DFT (r2SCAN) gives substitutional Si on the As site at the Ga-core undissociated 60° dislocation in gallium arsenide (F-43m) (Burgers vector 1/2⟨110⟩, line along ⟨110⟩, glide plane (111), core structure: glide set, with a 5/7 ring and a single period, one defect per 16.0 Å of line) a nearest-neighbor distance of Si in bulk, q = -1 of 2.37 Å and a Lowdin charge of Si, bulk defect in charge state -1 of -0.07 e.